Computed values

Task: estimate the HSE06@PBE result for Mg5HgSTe2Se3 (Cm).
Answer: theoretical E_gap 2.2 eV

Task: estimate the LDA+SOC result for orthorhombic TaTi (Cmmm, #65).
Answer: N(E_F) 1.819 states/eV per atom and Fermi-surface average of v_F 3.344 10⁵ m/s

Q: What does PET-MAD-S 1.6 (machine-learned potential) give for tetragonal ZnBeSi2P4 (I-4, #82) (pressurized to 4 GPa)?
A: The volume per atom is 17 A^3/atom.

Q: What does DFT-PBEsol give for CdPtH6 (R-3) (at 1.5 GPa)?
A: The electron effective mass m* is 0.38 m0.

Task: estimate the optB88-vdW result for trigonal Hg2MgS2Se (P3m1, #156) (remark: doubtful: it includes the strain energy of another functional's geometry).
Answer: E_form -0.7 eV per atom

Q: What does LAK give for cubic Al3ScN4 (P-43m, #215)?
A: The theoretical E_gap is 4.0 eV.

Q: What does DFT-PBE give for hexagonal InMnCr4 (P6_3mc, #186)?
A: The E_form is 0.3 eV per atom.

Task: estimate the DFT (r2SCAN) result for Mg2Sn2Se3S (I4/mmm) (at 1 GPa).
Answer: volume per atom 23 A^3/atom